| Compound | Symmetry | Functional | Magnetic moment [μB/atom] |
|---|---|---|---|
| Ba₂CuPuO₆ | I4/m | r2SCAN | 0.0 |